First-principles data

PBE+D3(BJ) predicts that TaSe<sub>2</sub> (P6<sub>3</sub>/mmc, #194) (lattice fixed to that of TaS<sub>2</sub>) has a density of electronic states g(E) within roughly 0.2 eV on either side of the Fermi level of 0.643 states/eV per atom, a Drude ħω_p (rms average over x, y and z) of 3.599 eV, an ω<sub>p</sub> (basal plane) of 4.031 eV, a c-axis unscreened plasma energy of 2.523 eV, a ρ × λ (directional average) of 14.65 10⁻¹⁶ Ω m² and a resistivity–mean free path product in the basal plane of 11.69 10⁻¹⁶ Ω m². DFT-LDA gives Cd<sub>2</sub>LaTaN<sub>4</sub> (I-4m2, #119) a density of electronic states g(E) within roughly 0.2 eV on either side of the Fermi level of 0.074 states/eV per atom. DFT-LDA predicts that PtMoSe<sub>4</sub> (P2/m, #10) has a density of electronic states g(E) within roughly 0.2 eV on either side of the Fermi level of 0.619 states/eV per atom. GGA-PBE predicts that RuRhCo<sub>2</sub> (Cmmm, #65) has a density of electronic states g(E) within roughly 0.2 eV on either side of the Fermi level of 1.335 states/eV per atom, an average v<sub>F</sub> of 3.600 10⁵ m/s, a spin polarization near E<sub>F</sub> of -1.56 % and a maximum atom-resolved spin moment of 0.925 μ_B. GGA-PBE gives Cu (Fm-3m) a density of electronic states g(E) within roughly 0.2 eV on either side of the Fermi level of 0.305 states/eV per atom, an average v<sub>F</sub> of 10.89 10⁵ m/s, a VRH shear modulus G of 50.48 GPa, a Hill-averaged Young's modulus of 135.3 GPa, a c<sub>11</sub> of 176.0 GPa and a c<sub>12</sub> of 124.0 GPa. In experiments on it, the shear modulus is 48.3 GPa (fcc), the Young's modulus is 123 GPa (approximate value), the C11 is 168.4 GPa (fcc) and the C12 is 121.4 GPa (cubic, single crystal, 298 K). BLYP predicts that Ni<sub>3</sub>Fe (Fm-3m, #225) (remark: doubtful) has a density of electronic states g(E) within roughly 0.2 eV on either side of the Fermi level of 0.948 states/eV per atom and a spin polarization near E<sub>F</sub> of -56.43 %. WC gives TaNbAl<sub>6</sub> (Cmmm, #65) a density of electronic states g(E) within roughly 0.2 eV on either side of the Fermi level of 0.136 states/eV per atom. r²SCAN predicts that Zr<sub>4</sub>MoC<sub>5</sub> (R-3m, #166) (uniaxial [0001] strain of +2.4%, laterally clamped) has a density of electronic states g(E) within roughly 0.2 eV on either side of the Fermi level of 0.212 states/eV per atom, an energy relative to the unstrained structure of 10.16 meV per atom and a longitudinal stress in uniaxial tension (+) or compression (−) of 11.01 GPa. GGA-PBEsol predicts that TiMoC2 (R-3m) has a density of electronic states g(E) within roughly 0.2 eV on either side of the Fermi level of 0.325 states/eV per atom and an average v<sub>F</sub> of 5.374 10⁵ m/s. rev-vdW-DF2 gives K<sub>2</sub>PbClF<sub>6</sub> (Fm-3m, #225) (pressurized to 1 GPa) a density of electronic states g(E) within roughly 0.2 eV on either side of the Fermi level of 0.855 states/eV per atom. DFT-LDA predicts that LaFeTe<sub>3</sub> (Pm-3m, #221) has a density of electronic states g(E) within roughly 0.2 eV on either side of the Fermi level of 1.408 states/eV per atom, a spin polarization near E<sub>F</sub> of -61.35 % and a maximum atom-resolved spin moment of 1.734 μ_B. GGA-PBEsol gives MoPtNiAl3 (Amm2) (-1.2% uniaxial strain along [100]) a density of electronic states g(E) within roughly 0.2 eV on either side of the Fermi level of 0.713 states/eV per atom, an energy relative to the unstrained structure of 0.574 meV per atom and a longitudinal stress in uniaxial tension (+) or compression (−) of -0.691 GPa. GGA-PBE predicts that ZrAgZnC<sub>2</sub> (I-4m2, #119) (biaxially strained by -2.4% in the (001) plane) has a density of electronic states g(E) within roughly 0.2 eV on either side of the Fermi level of 0.443 states/eV per atom, an energy relative to the unstrained structure of 13.72 meV per atom and an average in-plane stress (σ<sub>xx</sub> + σ<sub>yy</sub>)/2 (tensile > 0) of -4.933 GPa. GGA-PBE predicts that NbNiSi (F-43m, #216) has a density of electronic states g(E) within roughly 0.2 eV on either side of the Fermi level of 0.953 states/eV per atom and an average v<sub>F</sub> of 3.065 10⁵ m/s. r2SCAN+rVV10 gives BeZn<sub>2</sub> (Amm2, #38) a density of electronic states g(E) within roughly 0.2 eV on either side of the Fermi level of 0.179 states/eV per atom. revPBE gives HfZrN2 (P4/mmm) a density of electronic states g(E) within roughly 0.2 eV on either side of the Fermi level of 0.313 states/eV per atom and an average v<sub>F</sub> of 10.09 10⁵ m/s. SCAN predicts that SnReS<sub>3</sub>Se (P3m1, #156) (under uniaxial strain of -1.2% in the [0001] direction) has a density of electronic states g(E) within roughly 0.2 eV on either side of the Fermi level of 0.381 states/eV per atom. revTPSS gives Fe3NiB2 (Fmm2) (-3% uniaxial strain along [001]) a density of electronic states g(E) within roughly 0.2 eV on either side of the Fermi level of 0.583 states/eV per atom, a spin polarization near E<sub>F</sub> of -13.87 % and a maximum atom-resolved spin moment of 2.153 μ_B. revPBE predicts that CoAgSi<sub>2</sub> (Pmc2<sub>1</sub>, #26) (-3% equibiaxial strain in (100), other strain components zero) has a density of electronic states g(E) within roughly 0.2 eV on either side of the Fermi level of 0.335 states/eV per atom. vdW-DF gives WReSeTe<sub>3</sub> (P3m1, #156) a density of electronic states g(E) within roughly 0.2 eV on either side of the Fermi level of 0.561 states/eV per atom. GGA-PBE predicts that Pd2CoNiGe2 (P-6m2) (on the lattice of Pd2PtNiGe2) has a density of electronic states g(E) within roughly 0.2 eV on either side of the Fermi level of 0.662 states/eV per atom. GGA-PBEsol gives rhombohedral Sb (R-3m) (-1% biaxial strain in the (0001) plane) (remark: doubtful) a density of electronic states g(E) within roughly 0.2 eV on either side of the Fermi level of 0.113 states/eV per atom. GGA-PBEsol predicts that AuZnP<sub>3</sub> (C2/m, #12) (uniaxial [100] strain of +3%, laterally clamped) has a density of electronic states g(E) within roughly 0.2 eV on either side of the Fermi level of 0.225 states/eV per atom, an energy relative to the unstrained structure of 5.067 meV per atom and a longitudinal stress in uniaxial tension (+) or compression (−) of 3.103 GPa. PBE+D4 gives CuCaAlAs2 (Pmmm) a density of electronic states g(E) within roughly 0.2 eV on either side of the Fermi level of 0.356 states/eV per atom.